Simulation summary

| compound | space group | case | functional | remark | result |
|---|---|---|---|---|---|
| PdAu2Bi | P3m1 | at 8 GPa | DFT-PBE | doubtful | mean Fermi velocity 8.029 10⁵ m/s |
| NiMgZn2 | P4/mmm | - | DFT (LDA) | doubtful | mean Fermi velocity 7.048 10⁵ m/s |
| NiCu | Cmmm | - | rev-vdW-DF2 | - | mean Fermi velocity 3.247 10⁵ m/s |
| Cd | R-3m | - | PBE+D3 | doubtful | mean Fermi velocity 15.29 10⁵ m/s |
| MnFePt | P3m1 | - | DFT-PBEsol | not the ground state | mean Fermi velocity 3.046 10⁵ m/s; spin polarisation near the Fermi level 15.34 %; largest spin moment on one atom 3.176 μB |
| S | Pm-3m | - | DFT-PBE | doubtful | mean Fermi velocity 15.11 10⁵ m/s |
| CeMg | Pm-3m | - | PW91 | - | mean Fermi velocity 0.813 10⁵ m/s |
| ordered W0.5Mo0.5 | Cmmm | - | DFT-r2SCAN | doubtful | mean Fermi velocity 8.391 10⁵ m/s |
| L12 TiPd3 | - | - | DFT-PBE | - | mean Fermi velocity 2.403 10⁵ m/s; shear modulus (Hill average) 87.50 GPa; Young's modulus (Hill average) 225.9 GPa; elastic constant C11 262.3 GPa; elastic constant C12 138.9 GPa; elastic constant C44 110.6 GPa |
| TaZrCu | I4mm | - | PW91 | doubtful | mean Fermi velocity 3.046 10⁵ m/s |
| ZrN | Fm-3m | in the unit cell of NbN | WC | doubtful | mean Fermi velocity 11.41 10⁵ m/s |
| Nb2CN | P3m1 | -1% uniaxial strain along [1-100] | DFT-PBE | doubtful | mean Fermi velocity 3.261 10⁵ m/s |
| ordered AcZn0.5Hg0.5 | Fm-3m | - | DFT (LDA) | doubtful | mean Fermi velocity 4.449 10⁵ m/s |
| hcp Pd | P63/mmc | - | DFT-PBE | doubtful | mean Fermi velocity 2.511 10⁵ m/s |
| bct Sn | I4/mmm | started as I4/mmm | DFT-PBEsol | doubtful | mean Fermi velocity 15.43 10⁵ m/s |
| Se | C2/m | pressurized to 6 GPa | DFT (LDA) | - | mean Fermi velocity 6.570 10⁵ m/s |